Formula & Case & Functional & Iron–ammonia bond length [Å] & Fe–Ow bond distance [Å] \\
\hline
[Fe(NH3)4(H2O)2]³⁺(aq) & octahedral, sextet & B3LYP-D4/C-PCM with no outer waters & 2.131 & 2.084 \\